Calculated properties

compound & symmetry & functional & remark & E_f [eV/atom] \\
\hline
Ti2TaSe2Te4 & P3m1 & PBEsol & doubtful: it includes the strain energy of another functional's geometry & -0.68 \\
monoclinic ordered AlP0.625As0.375 & Pm & r2SCAN & - & -0.70 \\
monoclinic Sc3InGa2Al4P10 & C2 & PET-MAD-S 1.6 (machine-learned potential) & - & -0.76 \\
orthorhombic perfluoromethane (CF4) & Fdd2 & r2SCAN+D3(BJ) & - & -1.96 \\
hexagonal Nb4Ni3 & P6/mmm & PET-OMat-S (machine-learned potential) & - & -0.18 \\
triclinic C34H54S2 & P-1 & r2SCAN+D3(BJ) & doubtful: the cell isn't fully relaxed & -0.17 \\
Y2ScAlN4 & Pmmm & vdW-DF-C09 & doubtful: it includes the strain energy of another functional's geometry & -1.90 \\
trigonal Ir5NiCu4 & P3m1 & PBEsol & - & 0.12 \\